Ru<sub>3</sub>CoAl<sub>4</sub> (P4/mmm), neutral vacant Al site (8-fold site), 32-atom cell, chemical potentials of the pure elements; PET-MAD-S 1.6 (machine-learned potential); ΔE<sub>f</sub> 4.63 eV